First-principles data

Crystal	Symmetry	System	Method	Energy relative to the unstrained cell [meV/atom]	Mean in-plane stress, positive in tension [GPa]
Au3 Cu3 Sn2	P-6m2	+1.6% biaxial strain in (10-10), no Poisson relaxation	MACE-MPA-0 (machine-learned potential)	5.272	2.856